Within RPBE//rev-vdW-DF2, the reaction SiI* → I* + Si* on Si-terminated C49-TiSi2(021) (axes a < c < b) (remark: the barrier may be too low, as DFT didn't follow the whole path) is found to have an activation barrier from the adsorbed reactant of 0.48 eV. Within r2SCAN (VASP), platinum interstitial at a coherent twin boundary (CTB) lying on (111) in cubic silicon in Fd-3m (charge 0) is found to have a Bader charge of Pt (on the lowest site in the fault) of -1.4 e, a shortest Pt-Si distance (on the lowest site in the fault) of 2.386 Å, a Bader charge of Pt (far from the fault) of -1.4 e, a shortest Pt-Si distance (far from the fault) of 2.399 Å and a relaxation volume (far from the fault) of 13.9 Å³. Within G0W0@r2SCAN + r2SCAN relaxation energies, W_La in hexagonal lanthanum oxide (remark: spin-orbit coupling matters here, and is left out; less sure for a partly filled d or f shell; r2SCAN misplaces the host's 4f levels; the host's gap may be too narrow; not converged with the cell's size; not checked against measurements) is found to have a transition level above valence band (+3/+2) of 3.33 eV and a transition level above valence band (+2/0) of 3.70 eV. Within r2SCAN + one-dimensional multiphonon theory with HSE06 coupling, V_Hf in monoclinic hafnium oxide (net spin 0 μB at charge -2 and 1 μB at charge -3, in a metastable form at charge -2) (remark: one charge is never the lowest (negative U); one vibration describes it poorly; the host also self-traps holes; from an extrapolated curve; other routes probably dominate; such values missed their lab check badly, and real capture can be far faster) is found to have a direct multiphonon capture cross-section at 300 K (hole capture at charge -3) of 1e-20 cm². Within HSE06-D3(BJ)//r2SCAN+rVV10, the reaction Ru(C5H5)* + H2 → RuH* + CpH on hydroxylated monoclinic ZrO2(-111), with 4.5 bridging OH per nm², carrying the product of O-H* + RuCp2 → O-Ru(C5H5)* + CpH (1.33 nm² cell) (remark: not checked against measurements; the precursor's own reaction is doubtful) is found to have a reaction energy (from the separated reactants to the adsorbed products) of 0.26 eV, a reaction energy (from the separated reactants to the separated products) of 3.30 eV and a desorption energy of the gaseous product of 3.04 eV. Within LAK on r2SCAN geometries, a Zn atom (bonded to 4 O; 3.69 Å from the defect) at an O vacancy holding two H (charge +2; as one H on metal and a hydroxyl; the missing O was bonded to 3 In; nearest metals In at 2.1 Å, In at 2.2 Å, In at 2.9 Å, Zn at 3.5 Å and In at 3.6 Å) in indium zinc oxide (amorphous, 1 In per 5 Zn) (remark: such values missed their lab check; a learned potential made the glass) is found to have a quadrupole coupling C_Q of ⁶⁷Zn of -18.1 MHz. gaseous AgCl(PMe3) (name: chloro(trimethylphosphine)silver) was studied in binary-encounter-Bethe (BEB) theory on Hartree-Fock orbitals with an ωB97M-V threshold (remark: not checked against measurements; Hartree-Fock's electronic state may differ from DFT's), where its peak total electron-impact ionization cross section equals 20.1 Å² and its electron energy at the peak of the ionization cross section equals 74 eV. Within DFT-HSE06, Zr_i diffusion in zincblende SiGe (an ordered alloy, path: the lowest for long-range travel, charge +1) (remark: a change of spin could lower the barrier; not checked against measurements) is found to have a migration barrier of 2.39 eV, a migration volume (positive if pressure raises the barrier) of 10.6 Å³, a slope of the migration barrier with tensile biaxial strain in the (001) plane (minimum over orientations) of -75 meV/%, a slope of the migration barrier with tensile biaxial strain in the (001) plane (maximum over orientations) of -68 meV/%, a slope of the migration barrier with tensile strain under uniaxial stress along [110] (minimum over orientations) of -88 meV/% and a slope of the migration barrier with tensile strain under uniaxial stress along [110] (maximum over orientations) of 23 meV/%. CF3 on H-covered Ru(0001) (θ_H = 1 ML, fcc hollows) (coverage 0.99 per nm², intact) was studied in r2SCAN+rVV10 (remark: at best metastable, as a reacted form is lower in r2SCAN+rVV10), where its shortest bond from adsorbate C to surface Ru equals 2.14 Å and its largest change in C-F bond length on adsorption equals 0.034 Å. the aqueous cleavage of the Ge-O bond of Ge(OH)3-OSiH3 (a cluster model of SiGe's oxide) by HO2⁻ (keeping its O-O bond) (3 further explicit waters, etchant at 1 mol/L, associative path) was studied in LC-ωPBE-D3(BJ)/SMD//B3LYP-D4 (remark: this method missed its lab check), where its Gibbs energy of the reactant complex relative to the separated reactants (25 °C) equals -2.2 kJ/mol, its Gibbs energy of the first transition state relative to the separated reactants (Ge-O forms, 25 °C) equals 21.9 kJ/mol, its Gibbs energy of the intermediate relative to the separated reactants (adduct, 25 °C) equals -14.3 kJ/mol, its Gibbs energy of the second transition state relative to the separated reactants (Ge-O breaks, 25 °C) equals 28.9 kJ/mol and its Gibbs energy of the product complex relative to the separated reactants (25 °C) equals 4.4 kJ/mol. Within DFT-r2SCAN, one N atom replacing one O atom in amorphous In-Ga-Zn oxide (In:Ga:Zn atomic ratio 4:2:3) (at an O site originally bonded to Ga at 1.89 Å, Ga at 1.92 Å, In at 2.29 Å, In at 2.30 Å) (remark: a learned potential made the glass; not checked against measurements, and a related check on crystals missed; one site in one model) is found to have a transition level above valence band (+1/-1) of 0.63 eV. Within DFT-r2SCAN, a nearest-neighbor N_O–Si_Al pair in α-alumina (charge 0, atom: Si with 1 N at 1.72 Å and 5 O at 1.79 to 1.97 Å, part of the defect) is found to have a Bader charge of Si (ground state) of 3.16 e. Within harmonic transition-state theory on RPBE//rev-vdW-DF2, the reaction CH3C(N)CHO* → CH3C(CH)N* + O* on Cu(111) is found to have a log10 of the forward rate constant in s⁻¹ (200 °C) of -11.2, a log10 of the forward rate constant in s⁻¹ (300 °C) of -7.0, a log10 of the forward rate constant in s⁻¹ (400 °C) of -4.1 and a log10 of the backward rate constant in s⁻¹ (300 °C, per site at unit coverages) of 4.6. Within DFT-PBEsol, the metal-to-metal interface of fcc Rh(111) with an interfacial C dose of 3.6 × 10¹⁴ at/cm² (listed from the bottom up, close-packed rows parallel, the two leads aligned) (remark: the same calculation in r2SCAN missed its lab check; an idealized interface) is found to have a work of separation (at the weakest cut) of 4.55 J/m². the abstraction BBr3(g) + CH3(g) → BBr2(g) + CH3Br(g) was studied in ωB97M-V//ωB97X-D3(BJ), where its Eckart tunneling factor at the highest transition state (100 °C) equals 1, its Eckart tunneling factor at the highest transition state (200 °C) equals 1, its Eckart tunneling factor at the highest transition state (300 °C) equals 1 and its Eckart tunneling factor at the highest transition state (400 °C) equals 1. Within LAK + Boltzmann transport with a constant mean free path, orthorhombic calcium aluminum silicide Ca3Al2Si2 in Immm (r2SCAN structure, axes a < b < c) (remark: the same calculation in r2SCAN missed its lab check; a component's sign depends on the scattering that is assumed; so anisotropic that a polycrystal's value can lie far from the mean) is found to have an ordinary weak-field Hall coefficient at 295 K (negative if electron-like) (field along a) of 2.79 ×10⁻¹⁰ m³/C, an ordinary weak-field Hall coefficient at 295 K (negative if electron-like) (field along b) of 0.096 ×10⁻¹⁰ m³/C, an ordinary weak-field Hall coefficient at 295 K (negative if electron-like) (field along c) of 4.20 ×10⁻¹⁰ m³/C and an ordinary weak-field Hall coefficient at 295 K (negative if electron-like) (averaged over directions) of 2.36 ×10⁻¹⁰ m³/C. Within r2SCAN+rVV10, the reaction Si-O + NH3 → Si-NH2 + H-O of one molecule with one Si-O bond in amorphous SiO_x network with stoichiometry x = 1.75 (represented by Si40O70) (at one 1.63 Å bond picked as typical, with the attacked Si bonded to 3 O and 1 Si, and the leaving O to 2 Si at an angle of 147° to the bond) (remark: barely checked against measurements; the glass is a bond-switching model; other bonds change too; probably about 0.2 eV too low, to judge by coupled cluster on molecules; includes the molecule's move from another atom, where it may react more easily; the attacked bond doesn't fully break) is found to have an activation barrier (from the molecule's lowest state beside the bond) of 2.01 eV. Within r2SCAN+rVV10, SiH3(NiPr2) on a Ge(100)-(2×1) slab whose dimer atoms each carry one Cl (coverage 0.78 per nm², intact) (remark: not checked against measurements; at best metastable, as a reacted form is lower in r2SCAN+rVV10) is found to have an adsorption energy (negative if bound) of -0.43 eV. Within HSE06 on r2SCAN geometries, an O atom (bonded to 2 In and 2 Zn; 2.89 Å from the defect) at an O vacancy holding two H (charge +2; as one H on metal and a hydroxyl; the missing O was bonded to 2 Ga and 1 Zn; nearest metals Ga at 1.8 Å, Zn at 1.9 Å, Ga at 2.4 Å, In at 2.8 Å and Zn at 3.6 Å) in a-InGaZnO4 (cooling rate 270 K/ps) (remark: such values missed their lab check; a learned potential made the glass; includes a lasting rearrangement of the glass) is found to have a quadrupole coupling C_Q of ¹⁷O of 1.41 MHz. gaseous Pd(CO)2⁺ (doublet, cation of: dicarbonylpalladium) was studied in ωB97X-D3(BJ), where its zero-point energy equals 0.422 eV, its lowest harmonic wavenumber equals 69 cm-1 and its highest harmonic wavenumber equals 2350 cm-1. The reaction O-H* + SiMe2(NMe2)2 → O-SiMe2(NMe2)* + HNMe2 (SiMe2(NMe2)2 = bis(dimethylamino)dimethylsilane) on amorphous Ta2O5 with 4.7 OH per nm² (1.27 nm² cell, gas at 10 Pa) was studied in transition-state theory on rev-vdW-DF2//r2SCAN+rVV10 (remark: this method missed its lab check on sticking probabilities; a lower path may exist; one patch of a glass that a learned potential made; the saddle may be that of another motion; the slab has a lower form; with estimated vibrations), where its log10 of the net rate per site in s⁻¹, ignoring competing reactions (150 °C) equals 4.3, its log10 of the net rate per site in s⁻¹, ignoring competing reactions (250 °C) equals 4.3, its log10 of the net rate per site in s⁻¹, ignoring competing reactions (350 °C) equals 4.0 and its log10 of the net rate per site in s⁻¹, ignoring competing reactions (450 °C) equals 3.5. the reaction SiF4* → SiF3* + F* on Ru/Si-terminated CsCl-type RuSi(110) was studied in RPBE//rev-vdW-DF2 (remark: not checked against measurements), where its reaction energy (each species adsorbed separately) equals -0.06 eV. Within rev-vdW-DF2//r2SCAN+rVV10, the reaction [CHO2]* + MoO2Cl2 → Cl* + [CHO2]MoO2Cl* at a full inhibitor layer of HCOOH (bound by HCOOH → CHO2* + ½ H2; 5.6 per nm²) on TiN(100) (clean surface) (1.78 nm² cell) (remark: not checked against measurements; in the adsorbed product the ligand only bridges to the surface) is found to have a reaction energy (from the separated reactants to the adsorbed products) of -0.04 eV. Within HISS, a regular Si-Si bond with added H near the interface of nitrided SiO2 on Si(001) (1.2 Å into the Si from interface 1) (remark: one site in one model; shallow levels aren't counted; the defect moves or rebonds away from this site) is found to have a stable charge with the Fermi level at the VBM of Si of 1 e and a stable charge with the Fermi level at the CBM of Si of -1 e.